DFT results

Within rev-vdW-DF2//r2SCAN+rVV10, MoCl5 adsorbed on a full inhibitor layer of (3-aminopropyl)triethoxysilane (bound by APTES + H* → SiC7H18NO2* + C2H6O; 1.4 per nm²) on amorphous SiO<sub>2</sub> with 4.1×10¹⁴ OH/cm² (1.45 nm² of surface per supercell) (remark: not checked against measurements; one patch of a glass that a learned potential made; the slab has a lower form) is found to have a molecular adsorption energy (negative if bound) of -0.62 eV.

Within r2SCAN+rVV10, MoCl5 adsorbed on a full inhibitor layer of ethanol (bound by EtOH → C2H5O* + ½ H2; 4.7 per nm²), less one molecule per cell, on bare Cu(111) (1.48 nm² cell) (remark: not checked against measurements; the inhibitors move aside, over an unknown barrier) is found to have a molecular adsorption energy (negative if bound) of -3.89 eV.